{"formula": "non-crystalline In–Ga–Zn oxide with [In]:[Ga]:[Zn] = 5:1:3", "case": "O atom (bonded to 3 In and 1 Zn; 2.60 Å from the defect) at an O vacancy with one H 3.7 Å away (charge +1; as H on metal; the missing O was bonded to 3 In and 1 Zn; the metals nearest to the vacant site are Zn at 1.6 Å, In at 2.1 Å, In at 2.6 Å, Zn at 3.0 Å and In at 3.0 Å)", "xc": "LAK on r2SCAN geometries", "remark": "such values missed their lab check; a learned potential made the glass", "quadrupole coupling C_Q of ¹⁷O [MHz]": 2.24}
{"formula": "amorphous InGaO_x (In/Ga = 1/2)", "case": "O atom (bonded to 3 Ga at 1.81 to 1.99 Å), pristine structure from quench run 6", "xc": "DFT-r2SCAN", "remark": "such values missed their lab check; a learned potential made the glass", "quadrupole coupling C_Q of ¹⁷O [MHz]": 3.13, "field-gradient asymmetry η": 0.41}
{"formula": "amorphous GaZnO_x (Ga/Zn = 2/1)", "case": "O atom (bonded to 3 Ga; 3.28 Å from the defect) at interstitial H (charge -1; as a hydroxyl; nearest metals Zn at 2.4 Å, Ga at 2.4 Å, Ga at 2.4 Å, Zn at 2.5 Å and Ga at 2.6 Å)", "xc": "DFT-r2SCAN", "remark": "such values missed their lab check; a learned potential made the glass; metals trap two of the electrons; includes a lasting rearrangement of the glass", "quadrupole coupling C_Q of ¹⁷O [MHz]": 5.52, "field-gradient asymmetry η": 0.43}
{"formula": "non-crystalline In–Ga–Zn oxide with [In]:[Ga]:[Zn] = 2:3:1", "case": "O atom (bonded to 2 In and 1 Zn; 2.97 Å from the defect) at an O vacancy (charge 0; the missing O was bonded to 2 Ga and 1 Zn; nearest metals Ga at 0.9 Å, Ga at 2.0 Å, Zn at 2.2 Å, Zn at 2.9 Å and Ga at 3.2 Å)", "xc": "HSE06 on r2SCAN geometries", "remark": "such values missed their lab check; a learned potential made the glass; includes a lasting rearrangement of the glass", "quadrupole coupling C_Q of ¹⁷O [MHz]": 6.15}